First-principles data

Within PBE, MnNiO2 in P3m1 (remark: doubtful) is found to have an energy of formation of -0.89 eV/atom. BiGe2InTe5 in P3m1 was studied in r2SCAN (remark: doubtful: it includes the strain energy of another functional's geometry), where its energy of formation equals -0.17 eV/atom. titanium orthosilicate in I-4 was studied in r2SCAN, where its energy of formation equals -3.03 eV/atom. Within rev-vdW-DF2, SnPb2Se2Te in P3m1 is found to have an energy of formation of -0.48 eV/atom. indium zinc sulfide in I-4 was studied in r2SCAN, where its energy of formation equals -0.82 eV/atom. CuAlTi2O6 in R3 was studied in r2SCAN, where its energy of formation equals -2.82 eV/atom. Within optB88-vdW, Y4AlN5 in R-3m (remark: doubtful: it includes the strain energy of another functional's geometry) is found to have an energy of formation of -1.98 eV/atom. Within PET-OMat-S (machine-learned potential), niobium diarsenide in Pa-3 is found to have an energy of formation of 0.16 eV/atom. MoTiC2 in P3m1 was studied in PET-OMAD-S (machine-learned potential), where its energy of formation equals -0.10 eV/atom. As measured, Ni3Sn (LT, P63/mmc) has a formation enthalpy of -99.6 kJ/mol (298 K, nominal composition Ni0.74Sn0.26, tin solution calorimetry). Within PBEsol, Ni3Sn in Pmmn is found to have an energy of formation of -0.23 eV/atom. Within vdW-DF-cx, PbGeO2 in P4/nmm is found to have an energy of formation of -1.10 eV/atom. Within r2SCAN, CdHg2Zn2S5 in Imm2 is found to have an energy of formation of -0.61 eV/atom. Within PBE+U, BaV2Sb2O7 in R32 is found to have an energy of formation of -2.29 eV/atom. Within PBE, RbTi2CP in P4mm (remark: doubtful: it includes the strain energy of another functional's geometry) is found to have an energy of formation of -0.44 eV/atom. Within MACE-MPA-0 (machine-learned potential), TaReB in Fmmm is found to have an energy of formation of -0.46 eV/atom. Within PBE, In4Sb3Bi in P-4m2 is found to have an energy of formation of -0.08 eV/atom. Experiment gives Ag2F (P-3m1) a formation enthalpy of -0.729 eV/atom (298.15 K). Within PBEsol, anti-CdI2-type disilver fluoride is found to have an energy of formation of -0.80 eV/atom. WMoSe3Te in P3m1 was studied in PBE+D3(BJ), where its energy of formation equals -0.49 eV/atom. ZrSnSe4 in P-4m2 was studied in PBE (remark: doubtful: it includes the strain energy of another functional's geometry), where its energy of formation equals -0.61 eV/atom. Experimentally, HfO2 (monoclinic, P21/c) has a formation enthalpy of -3.9547 eV/atom (298 K). Within PBE, HfO2 in P42/nmc is found to have an energy of formation of -3.44 eV/atom. Within PET-OMAD-S (machine-learned potential), WMoN2 in P3m1 is found to have an energy of formation of -0.28 eV/atom. Within PBE, AgScSe2 in P4/mmm is found to have an energy of formation of -0.94 eV/atom. Within PBE, PbMn2GeO6 in P4mm (remark: doubtful: it includes the strain energy of another functional's geometry) is found to have an energy of formation of -1.36 eV/atom. Within PET-OMAD-S (machine-learned potential), Cd3MgTe2Se2 in Pm is found to have an energy of formation of -0.58 eV/atom. HfWSe5 in I4mm was studied in LDA (remark: doubtful: it includes the strain energy of another functional's geometry), where its energy of formation equals -0.06 eV/atom. An isolated sheet of tantalum(IV) selenide was studied in PET-OMat-S (machine-learned potential), where its energy of formation equals -0.79 eV/atom. Within LDA, Cu2AuCl3 in P-3m1 (remark: doubtful: it includes the strain energy of another functional's geometry) is found to have an energy of formation of -0.27 eV/atom. Within PET-MAD-S 1.6+D3(BJ) (machine-learned potential), Sn3S5Se in P3m1 is found to have an energy of formation of -0.57 eV/atom. Experiment gives ZrSiO4 (phase not stated) a formation enthalpy of -2023.8 kJ/mol (298 K). Within PBE, zirconium orthosilicate in F-43m is found to have an energy of formation of -3.04 eV/atom. SnGe3Te4 in Pm was studied in rev-vdW-DF2, where its energy of formation equals -0.11 eV/atom. Within WC, TiTaNb2Co8 in R3m (remark: doubtful: it includes the strain energy of another functional's geometry) is found to have an energy of formation of -0.26 eV/atom. YSc3InN5 in Cm was studied in PET-OMat-S+D3(BJ) (machine-learned potential), where its energy of formation equals -1.61 eV/atom.